[r2SCAN, with the LDA for the positron, unrelaxed] MoIr2 [Pnma], vacancy: Ir1 (remark: may be much too long): positron lifetime with Ir1 missing = 193 ps